[harmonic transition-state theory on r2SCAN+rVV10//rev-vdW-DF2] elementary step Ru(C2H5)* + O* → Ru(CH3CH)* + OH* on Ru(10-11) (remark: the same calculation in rev-vdW-DF2 missed its lab check on barriers; the barrier may be too low, as DFT didn't follow the whole path): log10 of the forward rate constant in s⁻¹ (200 °C, per site at unit coverages) = -2.2, log10 of the forward rate constant in s⁻¹ (300 °C, per site at unit coverages) = 0.4, log10 of the forward rate constant in s⁻¹ (400 °C, per site at unit coverages) = 2.2, log10 of the backward rate constant in s⁻¹ (300 °C, per site at unit coverages) = 3.5
[harmonic transition-state theory on rev-vdW-DF2] decomposition of adsorbed CCC(C)O to adsorbed CCO and adsorbed C2 on the Mo(321) surface (remark: this method missed its lab check on barriers): log10 of the forward rate constant in s⁻¹ (200 °C) = 10.9, log10 of the forward rate constant in s⁻¹ (300 °C) = 11.3, log10 of the forward rate constant in s⁻¹ (400 °C) = 11.6, log10 of the backward rate constant in s⁻¹ (300 °C, per site at unit coverages) = 6.2